{"formula": "Ru2PdNiSi4", "sg": "Pm", "xc": "HSE12", "calculated energy band gap [eV]": 0.00}
{"formula": "zinc-blende CdTe", "sg": "F-43m", "xc": "bond-order (force field)", "highest zone-center phonon frequency of the computed cell [cm⁻¹]": 184.5}
{"formula": "SnAg4Au4", "sg": "I4/mmm, tetragonal", "case": "neutral vacant gold site (VAu), 27-atom cell, from the pure elements", "xc": "hybrid DFT (HSE06)", "remark": "doubtful: it includes the strain energy of another functional's geometry", "formation energy [eV]": 0.61}
{"formula": "(001) PtCo5Mn6 surface", "sg": "Immm, orthorhombic", "case": "12.1 Å film", "xc": "HISS", "remark": "doubtful: the cells may be in different spin or electronic states, so their differences needn't come from the stated change", "N(E) within ~0.2 eV of E_F [states/eV per atom]": 0.348, "electron spin polarization in an energy window around E_F [%]": -31.86}
{"formula": "Ti3Pb2O8", "sg": "C2/m, monoclinic", "xc": "DFT (r2SCAN)", "average electron effective mass [m₀]": 1.43}
{"formula": "Zn3Pd", "sg": "Pm-3m, cubic", "xc": "r²SCAN+rVV10", "N(E) within ~0.2 eV of E_F [states/eV per atom]": 0.273, "Fermi-surface average of v_F [10⁵ m/s]": 12.28}
{"formula": "SrNiH6", "sg": "R-3m", "case": "(11-20) surface, 9.3 Å film", "xc": "DFT (PBEsol)", "surface energy [J/m^2]": 0.63}
{"formula": "(010) Al5P4Sb surface", "sg": "Cm, monoclinic", "case": "7.9 Å film", "xc": "PET-OMat-S (machine-learned potential)", "surface energy [J/m^2]": 0.74}
{"formula": "WTaS3Se", "case": "2D sheet", "xc": "DFT (PBEsol)", "remark": "doubtful", "workfunction [eV]": 5.59}
{"formula": "(110) Ga2Cs2As2O surface", "sg": "C2/m, monoclinic", "case": "7.6 Å film", "xc": "HISS+SOC", "ionization energy [eV]": 3.42}
{"formula": "TiHfTe3", "sg": "P21/m, monoclinic", "xc": "PET-OMat-S (machine-learned potential)", "VRH shear modulus G [GPa]": 28.77, "isotropic Young's modulus in the Voigt–Reuss–Hill (VRH) scheme [GPa]": 71.36, "highest zone-center phonon frequency of the computed cell [cm⁻¹]": 266.2, "isotropic Poisson ratio (VRH)": 0.240, "longitudinal acoustic velocity (polycrystalline average) [km/s]": 3.317, "polycrystalline transverse sound velocity [km/s]": 1.940}
{"formula": "MoCl4", "sg": "C2/m, monoclinic", "xc": "MS2", "remark": "doubtful: it includes the strain energy of another functional's geometry", "formation energy from the elements [eV per atom]": -0.89, "lab value": "formation enthalpy = -504.2 kJ/mol (monoclinic, 298 K)"}
{"formula": "Mg2Si", "sg": "Fm-3m", "case": "(311) surface, 11.4 Å film", "xc": "DFT (LDA)", "remark": "doubtful: it includes the strain energy of another functional's geometry", "surface energy [J/m^2]": 1.26}
{"formula": "Cu5Al11", "sg": "P4mm", "case": "Cd substituting for Al (site 7 of 7), 4.55% Cd", "xc": "r²SCAN+rVV10", "N(E) within ~0.4 eV of E_F [states/eV per atom]": 0.327}
{"formula": "akimotoite (MgSiO3)", "case": "cadmium on the silicon site (CdSi), 1 in 8", "xc": "hybrid DFT (HSE06)", "calculated largest energy gap near the Fermi level [eV]": 5.289, "calculated energy separation between the highest filled and lowest empty states [eV]": 1.679, "total spin moment per cell [Bohr magnetons]": 2, "largest local magnetic moment (spin contribution) [Bohr magnetons]": 0.277, "lab value": "undoped MgSiO3 (enstatite, Pbca): band gap = 8.8 eV (300 K, normal-incidence specular reflectance)"}
{"formula": "Ba3Sc2ZrO9", "sg": "P-3m1", "case": "Mg substituting for Sc, 25% Mg", "xc": "DFT (LDA)", "N(E) within ~0.4 eV of E_F [states/eV per atom]": 0.904}